Within PBE0-D3(BJ)//ωB97X-D3(BJ), the gas-phase silylation Ti(CH3)Cl3 + SiH4 → Ti(SiH3)Cl3 + CH4 (remark: not checked against measurements) is found to have a reaction enthalpy at 298 K of -5.8 kJ/mol.
Within r²SCAN, an O atom (bonded to 1 In and 3 Ga; 2.71 Å from the defect) at interstitial H (charge -1; as H on metal; nearest metals Ga at 1.6 Å, Ga at 2.5 Å, Ga at 2.5 Å, In at 2.9 Å and Ga at 3.2 Å) in a-InGaO (In:Ga = 1:1) (remark: such values missed their lab check; a learned potential made the glass; usually not the lowest form at this charge; the sign means little, as η is near 1) is found to have a quadrupole coupling C_Q of ¹⁷O of 2.75 MHz and a field-gradient asymmetry η of 0.99.
Within r2SCAN ΔSCF on r2SCAN+rVV10 geometries, a C atom (bonded to 2 H, C and Al; C-C 1.53 Å, C-Al 1.97 Å) of intact adsorbed AlEt3 on Mo(110) surface with a 1/2 ML (2×1) oxygen overlayer in threefold sites (adsorption density 0.89 nm⁻²) (remark: not checked against measurements; at best metastable, as a reacted form is lower) is found to have a core-level C 1s binding-energy shift (relative to C bonded to 2 H, C and Al in gaseous AlEt3, after adding the adsorbate-free surface's work function) of -1.10 eV, an initial-state part of the C 1s shift (relative to C bonded to 2 H, C and Al in gaseous AlEt3, after adding the adsorbate-free surface's work function) of 0.50 eV and a final-state (screening) part of the C 1s shift (relative to C bonded to 2 H, C and Al in gaseous AlEt3, after adding the adsorbate-free surface's work function) of -1.60 eV.
Within PBEsol, the band of the wag of NH2 bonded to Hf and Si (mixed with the twist of NH2 bonded to Hf and Si; the higher in wavenumber of 2 such; one mode per cell) at the reacting site after the step N-HfCl3* + NH3 → N-HfCl2(NH2)* + HCl (earlier: HfCl4 binds at N-H and loses Cl as HCl) on β-Si3N4(0001) with 6.0 NH2 and 6.0 NH per nm² (1.5 nm² cell) (remark: not checked against measurements; the product may have lower forms) is found to have an infrared intensity (per cell, field normal to the surface) of 17 km/mol.